First-principles data

We ran HSE06-D3(BJ)//r2SCAN+rVV10 on the reaction O-Zr(NEtMe)3* + N2H4 → O-Zr(NEtMe)2(NHNH2)* + HNEtMe (co-reactant's ligand exchange; following O-H* + Zr(NEtMe)4 → O-Zr(NEtMe)3* + HNEtMe; the grafted Zr is bonded to one O and one OH of the surface) on α-cristobalite SiO2(101) slab with 4.9 single Si–OH groups per square nanometer of surface (cell area 1.63 nm²) (remark: not checked against measurements) and found that its pre-reaction adsorption energy (negative = energetically favorable) is -0.88 eV and its final-state energy with the by-product desorbed, referenced to the isolated reactants (best site found) is -0.28 eV.

When the reaction GeCl2(g) + H* → GeHCl2* (insertion in a surface bond) at a surface Ge atom on Ge(001)-(2×1):H (2.56 nm² supercell) is calculated with r2SCAN+rVV10 (remark: not checked against measurements), the ΔE_ads before reaction (negative if bound) is -0.74 eV and the reaction energy relative to the separated reactants is -1.17 eV.

We ran rev-vdW-DF2//r2SCAN+rVV10 on the reaction SiH4(g) → SiH3* + H* (dissociative adsorption) at two top atoms that face each other across a trough (bare Si and bare Si) on otherwise H-covered Si(110) (1.25 nm² cell) (remark: not checked against measurements) and found that its ΔE_ads before reaction (negative if bound) is -0.18 eV and its reaction energy relative to the separated reactants is -2.34 eV.